Task: estimate the GLLB-SC result for HfSnS₂Se₂ (P3m1).
Answer: calculated band gap 1.25 eV

Task: estimate the GGA-PBEsol result for FeMoCo₃Pt₃ (P4̄m2) (superlattice with 1/1 periodicity).
Answer: magnetic moment 0.92 μB per atom

Task: estimate the GFN1-xTB (tight binding) result for Mo2W2S4Se3Te (Pm) (1 + 1 superlattice) (remark: doubtful: it relaxed to a cell whose proportions differ from the given one's by over 8%).
Answer: electron effective mass 0.77 electron masses

Q: What does PET-OMAD-S (machine-learned potential) give for an isolated sheet of TaSe₂ (remark: doubtful: it includes the strain energy of another functional's geometry)?
A: The formation energy is -0.82 eV per atom.

Q: What does PET-OMAD-S (machine-learned potential) give for Ta3Ti3BSi2 (P31m) (2 + 2 superlattice)?
A: The formation energy is -0.65 eV per atom.

Q: What does rev-vdW-DF2 give for a sheet of GeSc2Se2Te2 (two layers, turned 180°, Se over Te) (remark: doubtful)?
A: The ionization energy is 5.39 eV.

Task: estimate the rev-vdW-DF2 result for HfSTe (P3m1).
Answer: formation energy -1.38 eV per atom

Q: What does vdW-DF-C09 give for WVSe₂Te₂ (P3m1)?
A: The calculated band gap is 0.00 eV.

Q: What does MACE-MPA-0 (machine-learned potential) give for PdPtGeSi (P2₁) (superlattice with 2/2 periodicity)?
A: The volume is 15.8 Å³ per atom.

Q: What does rev-vdW-DF2 give for Sn2Ge2TeSSe2 (Pm) (2 + 2 superlattice)?
A: The formation energy is -0.32 eV per atom.

Q: What does r²SCAN give for WB4 (Immm)?
A: The density of states within about 0.4 eV of the Fermi level is 0.097 states/eV per atom.

Q: What does GGA-PBEsol give for Zr₂Ta₂C₂PN (P4/mmm) (superlattice with 3/3 periodicity)?
A: The density is 9.914 g/cm³, the mean distance to the nearest neighbour is 2.252 Å, the lattice constant a is 3.311 Å, the lattice constant c is 28.11 Å, the mean distance from N to its 6 nearest neighbours is 2.290 Å and the mean distance from P to its 6 nearest neighbours is 2.405 Å.

Task: estimate the GGA-PBEsol result for MnCrNi₂As₂ (Pm) (superlattice with 2/2 periodicity).
Answer: density of states within about 0.4 eV of the Fermi level 0.753 states/eV per atom, spin polarisation near the Fermi level -12.24 % and largest spin moment on one atom 2.986 μB

Q: What does rev-vdW-DF2 give for a sheet of MoTe2 (two layers, parallel, Te over Te)?
A: The lattice constant a is 3.544 Å, the mean distance to the nearest neighbour is 2.736 Å, the height between the outermost atoms is 11.46 Å and the spacing of the two layers' centres is 7.830 Å.

Q: What does GGA-PBEsol give for In₂AlGaSb₂As₂ (Pm) (superlattice with 1/1 periodicity)?
A: The density is 5.228 g/cm³, the mean distance to the nearest neighbour is 2.550 Å, the lattice constant a is 7.472 Å, the lattice constant b is 4.329 Å, the lattice constant c is 7.490 Å and the β of the conventional cell is 109.3 °.

Task: estimate the GGA-PBE result for HfZrCN (P3m1) (superlattice with 1/1 periodicity).
Answer: density 9.890 g/cm³, mean distance to the nearest neighbour 2.305 Å, lattice constant a 3.217 Å, lattice constant c 5.540 Å, mean distance from N to its 6 nearest neighbours 2.332 Å and mean distance from C to its 6 nearest neighbours 2.303 Å

Q: What does PET-OMat-S (machine-learned potential) give for CoPd2Ni2 (R3m)?
A: The shear modulus (Hill average) is 76.21 GPa, the Young's modulus (Hill average) is 200.5 GPa, the elastic constant C11 is 301.7 GPa, the elastic constant C12 is 132.3 GPa, the elastic constant C13 is 108.9 GPa and the elastic constant C33 is 325.5 GPa.

Task: estimate the GGA-PBE result for ordered Ga₀.₅Al₀.₅Sb (P4̄m2).
Answer: volume 30.1 Å³ per atom

Task: estimate the PBEsol+D3(BJ) result for ordered Al₀.₅Ga₀.₅P (P4̄m2) (superlattice with 3/3 periodicity).
Answer: electron effective mass 0.35 electron masses

Q: What does PET-OMat-S (machine-learned potential) give for Ti₄P₂IBr (P6̄m2) (superlattice with 1/1 periodicity)?
A: The bulk modulus is 85 GPa.

Q: What does PBE+D3 give for Sr6SnGeO2 (Pmma) (2 + 2 superlattice)?
A: The volume is 26.7 Å³ per atom.

Task: estimate the SevenNet-l3i5 (machine-learned potential) result for AgCu3Ni2Sn2 (Pmm2).
Answer: volume 14.7 Å³ per atom

Q: What does LDA give for PdRh (Pmmm) (superlattice with 3/3 periodicity)?
A: The density of states within about 0.4 eV of the Fermi level is 1.495 states/eV per atom.

Q: What does PET-OMat-S (machine-learned potential) give for ScAlIn₂N₄ (P2/c) (superlattice with 2/2 periodicity)?
A: The formation energy is -0.57 eV per atom.

Q: What does r²SCAN give for AlGaNP (Pm) (1 + 1 superlattice) (remark: doubtful: it includes the strain energy of another functional's geometry)?
A: The formation energy is -0.57 eV per atom.

Q: What does GGA-PBE give for TaTiNb₂C₂ (P3m1) (superlattice with 1/1 periodicity)?
A: The density is 8.778 g/cm³, the mean distance to the nearest neighbour is 2.177 Å, the lattice constant a is 3.110 Å, the lattice constant c is 9.904 Å, the mean distance from Ta to its 3 nearest neighbours is 2.189 Å and the mean distance from Ti to its 3 nearest neighbours is 2.152 Å.

Q: What does vdW-DF-cx give for Au2Bi2PNCl2 (R3m) (1 + 1 superlattice)?
A: The density of states within about 0.4 eV of the Fermi level is 0.373 states/eV per atom.

Task: estimate the optB88-vdW result for Ba₃SrBiSb (Imm2) (superlattice with 1/1 periodicity).
Answer: volume 44.1 Å³ per atom

Task: estimate the LDA result for an isolated sheet of InGaSeTe (180°-twisted bilayer with Se in the hollow position).
Answer: calculated band gap 0.85 eV

Q: What does r²SCAN give for an isolated sheet of WSeTe (180°-twisted bilayer, Te-on-W stacking) (remark: doubtful)?
A: The ionization energy is 5.49 eV.

Q: What does MACE-MPA-0 (machine-learned potential) give for LiAgTa2O6 (R32) (1 + 1 superlattice)?
A: The bulk modulus is 158 GPa.

Task: estimate the GGA-PBEsol result for ZrSnS₃Te (P1) (superlattice with 3/3 periodicity).
Answer: hole mass (harmonic mean over directions) 4.509 m_e